Computed values

La3ZrZn4 (space group P4/mmm)
functional: DFT (r2SCAN)
per-atom electron population of the occupied La(5d) states: 2.7
band center ε_5d − E_F of occupied La states: -1.62 eV
per-atom electron population of the occupied La(4f) states: 0.2
band center ε_4f − E_F of occupied La states: -0.97 eV
per-atom electron population of the occupied Zr(4d) states: 3.5
band center ε_4d − E_F of occupied Zr states: -1.61 eV

SrLaRu2Si2 (space group P4mm)
functional: DFT (r2SCAN)
unscreened intraband plasma energy: 2.66 eV
minimum principal-axis bare plasma energy ħω_p,min: 2.54 eV
lowest volume plasmon energy E_p: 7.38 eV
solar energy absorption of an opaque layer: 54 %
T_vis of a 10 nm film: 32 %
hyperbolic bandwidth: 0.00 eV

Na3Sr2PaO6 (space group C2/m)
functional: DFT (r2SCAN)
conduction-band effective mass: 19.00 m_0

TlPuSe2 (space group P63/mmc)
functional: r2SCAN+rVV10
closest Pu–Se contact distance: 2.92 Å
closest Tl–Se contact distance: 3.32 Å

Zr2Ag3 (space group P4/nmm)
functional: DFT (r2SCAN)
V/N: 19 Å³/atom

ZrPoO (space group P4/nmm)
functional: r2SCAN+rVV10
D(E_F) with spin-orbit interaction: 0.16 per eV per atom

Sr8PdGa2 (space group C2/m)
functional: DFT (r2SCAN)
magnetization M: 0.0 μB per atom

Ba2ZnGa3 (space group Fmmm)
functional: DFT (r2SCAN)
per-atom electron population of the occupied Ba(5p) states: 6.0
band center ε_5p − E_F of occupied Ba states: -13.74 eV
per-atom electron population of the occupied Zn(3d) states: 10
band center ε_3d − E_F of occupied Zn states: -7.18 eV
per-atom electron population of the occupied Ga(4s) states: 1.3
band center ε_4s − E_F of occupied Ga states: -6.05 eV

Cs2LaGaCl6 (space group Fm-3m)
functional: r2SCAN+rVV10 shifted to the HSE06 gap
long-wavelength refractive index: 1.75
high-frequency dielectric constant: 3.08
index of refraction n for 589 nm light: 1.80
Abbe number V_d: 25
absorption threshold for vertical transitions at α = 1 μm⁻¹: 4.33 eV
theoretical optical absorption onset relative to E_g: 0.17 eV

ScMnGe (space group P-62m)
functional: DFT (r2SCAN)
per-atom electron population of the occupied Sc(3d) states: 1.9
band center ε_3d − E_F of occupied Sc states: -2.11 eV
per-atom electron population of the occupied Mn(3d) states: 5.6
band center ε_3d − E_F of occupied Mn states: -3.07 eV
per-atom electron population of the occupied Ge(4s) states: 1.4
band center ε_4s − E_F of occupied Ge states: -9.33 eV

TlHgBr3 (space group P21/m)
functional: r2SCAN+rVV10
closest Hg–Br contact distance: 2.51 Å
closest Tl–Br contact distance: 3.31 Å

Rh3Cu (space group C2/m)
functional: DFT (r2SCAN)
hyperbolic bandwidth: 0.00 eV
absorptive part ε_2 of the interband dielectric function averaged from 800 to 2500 nm: 104

Sc4BiAs2 (space group Cmcm)
functional: DFT (r2SCAN)
imaginary part of the interband dielectric function at 0.5 eV: 27
imaginary part of the interband dielectric function at 0.75 eV: 16
imaginary part of the interband dielectric function at 1 eV: 12
imaginary part of the interband dielectric function at 1.25 eV: 8.3
imaginary part of the interband dielectric function at 1.5 eV: 7.7
imaginary part of the interband dielectric function at 2 eV: 12

ZrMn5Ga7 (space group Imm2)
functional: DFT (r2SCAN)
closest Mn–Ga contact distance: 2.50 Å
closest Zr–Ga contact distance: 2.88 Å

Au2Zn2Al (space group Pmmn)
functional: DFT (r2SCAN)
per-atom electron population of the occupied Au(5d) states: 9.7
band center ε_5d − E_F of occupied Au states: -5.48 eV
per-atom electron population of the occupied Zn(3d) states: 10
band center ε_3d − E_F of occupied Zn states: -7.55 eV
per-atom electron population of the occupied Al(3p) states: 2.8
band center ε_3p − E_F of occupied Al states: -3.96 eV

Gd4Zr3O12 (space group P-1)
functional: hybrid DFT (HSE06)
theoretical smallest valence-to-conduction band separation at the same k-point: 5.68 eV

Mn3Cr2Ti(PO4)6 (space group P1)
functional: r2SCAN+U
mean net atomic charge of Mn from Bader analysis: 1.85 e
mean net atomic charge of Cr from Bader analysis: 2.00 e
mean net atomic charge of Ti from Bader analysis: 2.46 e
mean net atomic charge of P from Bader analysis: 3.89 e
mean net atomic charge of O from Bader analysis: -1.47 e

Ba2PtGa (space group R3m)
functional: r2SCAN+rVV10
N_5d(E_F) of Ba in states/(eV·Ba atom): 0.80
N_5d(E_F) of Pt in states/(eV·Pt atom): 0.29
N_4s(E_F) of Ga in states/(eV·Ga atom): 0.063
N_4p(E_F) of Ga in states/(eV·Ga atom): 0.77

RbAgCdTe2 (space group I-4m2)
functional: r2SCAN+rVV10
hull distance: 0.0 meV atom⁻¹
cohesive energy (E_coh): 2.75 eV/atom
density: 5.90 g cm⁻³
energy of formation including the spin-orbit interaction: -0.676 eV/atom

LaCuSi (space group P63/mmc)
functional: DFT (r2SCAN)
bulk modulus: 87 GPa

DyGa2 (space group P6/mmm)
functional: DFT (r2SCAN)
imaginary part of the interband dielectric function at 3 eV: 14
imaginary part of the interband dielectric function at 5 eV: 10

NiRh4Pt5 (space group Pmmm)
functional: r2SCAN + SOC
MAE per unit volume: 1.92 MJ/m³
magnetic anisotropy ΔE: 0.57 meV per magnetic atom

V3Ni2Ir3 (space group Immm)
functional: DFT (r2SCAN)
resistivity–mean free path product along the worst axis: 32.3 ×10⁻¹⁶ Ω m²

CoZn7 (space group Fm-3m)
functional: DFT (r2SCAN)
real part of the dielectric constant at a wavelength of 633 nm: -7.3
imaginary part of the dielectric constant at a wavelength of 633 nm: 36